Pb2CSn [Ama2, orthorhombic], (001) biaxial strain, ε = +1% by WC -> density of states within about 0.2 eV of the Fermi level 0.332 states/eV per atom
WN [Pnma, orthorhombic] by LDA (VWN) -> density of states within about 0.2 eV of the Fermi level 0.414 states/eV per atom
W2TiSe6 [P-6m2], on the lattice of W2TiS6 by MS1 -> density of states within about 0.2 eV of the Fermi level 0.143 states/eV per atom
γ-MoC [P-6m2] by GW (G0W0 from PBEsol) -> density of states within about 0.2 eV of the Fermi level 0.189 states/eV per atom, mean Fermi velocity 5.396 10⁵ m/s
Ta4NbW5 [P4/mmm] by r2SCAN+rVV10 -> density of states within about 0.2 eV of the Fermi level 0.682 states/eV per atom
Fe3Al [Fm-3m], +2% biaxial strain in the (111) plane by WC -> density of states within about 0.2 eV of the Fermi level 0.912 states/eV per atom, mean Fermi velocity 2.532 10⁵ m/s, spin polarisation near the Fermi level -51.38 %, largest spin moment on one atom 2.361 μB [measured: unstrained Fe3Al (ordered bcc, Fm-3m): ordered moment 2.14 μB (for Fe, Fe site with eight Fe neighbours)]
Ag2AuSb4 [C2/m, monoclinic] by HISS -> density of states within about 0.2 eV of the Fermi level 0.420 states/eV per atom
Ce2NiRh5B2 [I4/mmm] by PBEsol+SOC -> density of states within about 0.2 eV of the Fermi level 1.698 states/eV per atom, largest spin moment on one atom 0.346 μB, largest orbital moment on one atom, in size 0.417 μB
V5CuOs4 [P4/mmm], on the lattice of V5CuFe4 by r2SCAN-L -> density of states within about 0.2 eV of the Fermi level 1.111 states/eV per atom
MgZr3C [Pm-3m, cubic] by DFT-HSE06 -> density of states within about 0.2 eV of the Fermi level 0.372 states/eV per atom
CsCl-type TaMo by HSE12s -> density of states within about 0.2 eV of the Fermi level 0.611 states/eV per atom, mean Fermi velocity 7.855 10⁵ m/s
RhBi2 [C2/m, monoclinic] by TM -> density of states within about 0.2 eV of the Fermi level 0.564 states/eV per atom
CrRu3 [Pm-3m, cubic], +0.8% uniaxial deformation along [001] by vdW-DF-cx -> density of states within about 0.2 eV of the Fermi level 1.069 states/eV per atom, mean Fermi velocity 4.415 10⁵ m/s, energy relative to the unstrained cell 0.840 meV/atom, uniaxial stress, positive in tension 2.304 GPa
Ti7Te [Fm-3m], at 9 GPa by DFT-r2SCAN -> density of states within about 0.2 eV of the Fermi level 1.185 states/eV per atom
Mo5W4 [P-3m1, trigonal] by DFT (LDA) -> density of states within about 0.2 eV of the Fermi level 0.541 states/eV per atom
Sr2Zn3Cd5 [P-4m2] by DFT-PBEsol -> density of states within about 0.2 eV of the Fermi level 0.540 states/eV per atom
Ca2TaO4 [I4/mmm, tetragonal], cell parameters taken from Sr2TaO4 by DFT (LDA) -> density of states within about 0.2 eV of the Fermi level 0.389 states/eV per atom
MgTi2N [C2/m] by DFT-PBEsol -> density of states within about 0.2 eV of the Fermi level 0.715 states/eV per atom, mean Fermi velocity 2.485 10⁵ m/s
Fe5CoPd2Ni2 [P4/mmm, tetragonal], ε_biax = +2% in the (001) plane, all other strains zero by DFT-r2SCAN -> density of states within about 0.2 eV of the Fermi level 0.668 states/eV per atom, spin polarisation near the Fermi level -60.56 %, largest spin moment on one atom 3.324 μB, energy relative to the unstrained cell 10.43 meV/atom, mean in-plane stress, positive in tension 6.566 GPa
Mg5Pd4Pt [P4/mmm], +2.25% shear strain between [100] and [001] by DFT-PBEsol (remark: doubtful) -> density of states within about 0.2 eV of the Fermi level 0.251 states/eV per atom
Si3Ge6C [R3m, rhombohedral] by DFT-r2SCAN -> density of states within about 0.2 eV of the Fermi level 0.059 states/eV per atom
Co2Ni2AgAl5 [P2/m], on the lattice of Co2Ni2CuAl5 by DFT (LDA) -> density of states within about 0.2 eV of the Fermi level 0.521 states/eV per atom, largest spin moment on one atom 0.001 μB
HfZr4N5 [I4/mmm], +2.4% biaxial strain in the (001) plane by DFT-r2SCAN -> density of states within about 0.2 eV of the Fermi level 0.336 states/eV per atom, energy relative to the unstrained cell 23.16 meV/atom, mean in-plane stress, positive in tension 12.56 GPa
Ni2Cu2InSb [P-6m2, hexagonal] by DFT-PBEsol -> density of states within about 0.2 eV of the Fermi level 0.250 states/eV per atom
Pt2Ni3Al5 [P4/mmm, tetragonal] by DFT-HSE06 -> density of states within about 0.2 eV of the Fermi level 0.261 states/eV per atom
Nb8Si [I4/mmm] by r2SCAN+SOC -> density of states within about 0.2 eV of the Fermi level 0.951 states/eV per atom
B2 IrAl [Pm-3m, cubic], +1.5% strain along the [001] axis, no transverse cell relaxation by DFT-HSE06 (remark: doubtful: the average over energy may be far from the value at the Fermi level itself, and can even change the other way) -> density of states within about 0.2 eV of the Fermi level 0.176 states/eV per atom
CuNb [Pm-3m] by WC -> density of states within about 0.2 eV of the Fermi level 0.662 states/eV per atom, mean Fermi velocity 4.133 10⁵ m/s
V2MnGa [Ama2] by TASK -> density of states within about 0.2 eV of the Fermi level 0.580 states/eV per atom
B2 NpTe by PBEsol+SOC -> density of states within about 0.2 eV of the Fermi level 2.517 states/eV per atom, largest spin moment on one atom 3.895 μB, largest orbital moment on one atom, in size 3.302 μB
OsSn2 [I4/mcm, tetragonal] by DFT-r2SCAN -> density of states within about 0.2 eV of the Fermi level 0.719 states/eV per atom
HfFeRhIn [F-43m, cubic], cell parameters taken from HfFeRhAl by DFT-PBEsol -> density of states within about 0.2 eV of the Fermi level 0.170 states/eV per atom, mean Fermi velocity 3.195 10⁵ m/s, shear modulus (Hill average) 125.2 GPa, Young's modulus (Hill average) 327.6 GPa, elastic constant C11 420.0 GPa, elastic constant C12 216.1 GPa